With r2SCAN meta-GGA, we obtain for Ta4Co3Ir3Al6 (Fmm2) (Fmm2 order with 50% unlike pairs) an average DOS within approximately ±0.4 eV of the Fermi level of 0.613 states/eV per atom, a spin polarisation near the Fermi level of -12.41 %, a max. atomic spin moment m$_{s}$ of 1.654 μ_B and an energy measured from that of the Fmm2 ordering with an unlike-pair fraction of 75% of -4.170 meV per atom.

Calculations on PbCoMgLi (F$\bar{4}$3m, No. 216) with AM05 (remark: doubtful) yield a net spin moment of 0.0 μ_B/atom.

With DFT (PBEsol), we obtain for Pt$_{2}$Nb (Fd$\bar{3}$m, No. 227) (on the lattice of NbNi2) a bulk modulus of 813 GPa.

With OFR2, we obtain for AlZnV$_{4}$C$_{2}$ (P$\bar{6}$m2, No. 187) (+3% uniaxial strain along [1-100]) a calculated energy band gap of 0.0 eV.

Calculations on GaAlZn$_{2}$Y (P222$_{1}$, No. 17) with PET-OMat-S (machine-learned potential) yield a shear modulus (VRH average) of 41.33 GPa, an E$_{VRH}$ of 105.1 GPa, a highest zone-center phonon frequency of the computed cell of 350.9 1/cm, a total energy with respect to the Pma2-ordered phase of -0.045 meV per atom, a VRH Poisson's ratio of 0.272 and a polycrystalline longitudinal sound velocity of 4.816 km s⁻¹.

Calculations on Cu$_{3}$Ni (Pmm2, No. 25) with DFT (PBEsol) yield a reflectance at 589 nm of 65.04 %, a n(589 nm) of 2.199, an extinction coefficient κ (λ = 589 nm) of 3.863, a n(193 nm) of 1.072 and an extinction coefficient κ (λ = 193 nm) of 1.682.

Calculations on Ag$_{2}$Cu$_{2}$Rh$_{3}$ (Amm2, No. 38) with r2SCAN+D3(BJ)-ATM yield an average DOS within approximately ±0.4 eV of the Fermi level of 0.828 states/eV per atom, a spin polarisation near the Fermi level of -16.00 % and a max. atomic spin moment m$_{s}$ of 0.685 μ_B.

Calculations on Ni$_{2}$Pt$_{5}$Si$_{2}$Ge$_{2}$ (P3m1, No. 156) with r2SCAN meta-GGA yield an average DOS within approximately ±0.4 eV of the Fermi level of 0.354 states/eV per atom.

Calculations on Ir7Pt (Fmm2) with optB88-vdW yield an average DOS within approximately ±0.2 eV of the Fermi level of 1.280 states/eV per atom.

Calculations on Au$_{3}$Sc$_{2}$Y (P4/mmm, No. 123) with LAK yield a formation energy of -0.8 eV per atom.

Calculations on CdPdCs$_{2}$Br$_{6}$ (I4/mmm, No. 139) with PET-MAD-S 1.6 (machine-learned potential) yield a volume per atom of 33 Å^3/atom.

With HSE06 hybrid DFT, we obtain for ZnNa$_{2}$SiTe$_{4}$ (I$\bar{4}$, No. 82) a volume per atom of 33 Å^3/atom.

With r2SCAN meta-GGA, we obtain for SnAu$_{4}$La (F$\bar{4}$3m, No. 216) a volume per atom of 22 Å^3/atom.

With DFT-LDA, we obtain for Sn$_{2}$TaS$_{6}$ (R$\bar{3}$, No. 148) (+0.75% shear strain between [11-20] and [0001]) a calculated energy band gap of 0.0 eV.

Calculations on ScGaCl6 (C2) with r2SCAN+D3(BJ) (remark: doubtful) yield an effective mass of electrons of 1.60 m₀.

Calculations on C$_{8}$H$_{8}$O$_{2}$Se$_{2}$ (P$\bar{1}$, No. 2) with HSE06+D3 yield a mass density of 2.150 g/cm^3, an average distance from each atom to its closest neighbor of 1.219 Å, a unit cell dimension a of 4.037 Å, a lattice parameter b of 5.716 Å, a c-axis lattice parameter of 10.05 Å and an average distance from the Se site to its 2 nearest neighbors of 1.897 Å.

With DFT-LDA, we obtain for VCsF$_{6}$ (F$\bar{4}$3m, No. 216) (remark: doubtful) an effective mass of electrons of 7.18 m₀.

With HSE06+D3, we obtain for C$_{18}$H$_{16}$N$_{2}$O$_{4}$ (P$\bar{1}$, No. 2) (-1% biaxial strain in the (100) plane) a calculated E$_{g}$^dir of 3.654 eV and a hole eff. mass (directional harmonic avg.) of 3.706 m₀.

Calculations on WMoTl$_{2}$CaO$_{8}$ (R3m, No. 160) with r2SCAN meta-GGA yield an effective mass of electrons of 2.08 m₀.

Calculations on Ti$_{2}$SiAsTe$_{2}$ (P$\bar{4}$m2, No. 115) with DFT-LDA yield a formation energy of -0.7 eV per atom.

Calculations on Hg$_{2}$PoTe (P4/mmm, No. 123) (+3% uniaxial strain along [110], other dimensions held) with DFT (PBEsol) yield an average DOS within approximately ±0.2 eV of the Fermi level of 0.595 states/eV per atom, a ⟨v$_{F}$⟩ of 7.990 10⁵ m/s and a σ (uniaxial, tension positive) of 2.591 GPa.

With r2SCAN meta-GGA, we obtain for Ni$_{2}$Co$_{4}$WMo (Cmmm, No. 65) an average DOS within approximately ±0.2 eV of the Fermi level of 1.081 states/eV per atom.

Calculations on Ni$_{3}$PtZr$_{2}$Si$_{4}$ (P$\bar{4}$m2, No. 115) with PET-OMat-S (machine-learned potential) yield a bulk modulus of 168 GPa.

With PBEsol+D3(BJ), we obtain for Cu$_{2}$AgF$_{4}$ (P$\bar{4}$2m, No. 111) (at 1 GPa) a calculated energy band gap of 0.0 eV.